Ta3Sb4 [C2/m] / r2SCAN+rVV10 / enthalpy of formation: -0.18 eV atom⁻¹
Ac2O2Se [I4/mmm] / r2SCAN+rVV10 / mean atomic volume: 22.4 Å3/atom
W2FeSn [P2/m] / DFT-r2SCAN / mean atomic volume: 17.1 Å3/atom
Sc2NiCu [P21/m] / DFT-r2SCAN / bulk modulus: 96 GPa
Fe6Zn [C2/m] / DFT-r2SCAN / mean atomic volume: 12.0 Å3/atom
Co3Ga2 [R-3m], double counting: fixed, bands: pbesol, kelvin: 600 / PBEsol+DMFT at 600 K with a fixed double counting, paramagnetic / Eg (DMFT, paramagnetic): 0.0 eV / DMFT mass renormalization: 2.36 / coefficient of the T-linear electronic heat capacity per formula unit in DMFT: 56.7 mJ/(mol K²) / largest long-lived local moment of the paramagnet along a single axis from dynamical mean-field theory: 0.75 Bohr magnetons / highest DMFT-calculated instantaneous local moment along the quantization axis: 1.54 Bohr magnetons
Co2MnO5(OH) [Pmn21] / DFT-r2SCAN / αV/3 at 300 K (r2SCAN, full QHA): 6.9 ×10⁻⁶ K⁻¹ / percentage of the positive CTE contribution offset by negative-Grüneisen modes at 300 K (r2SCAN): 0.00 %
U2Nb [P6/mmm], no spin / DFT-r2SCAN / enthalpy of formation: 0.02 eV atom⁻¹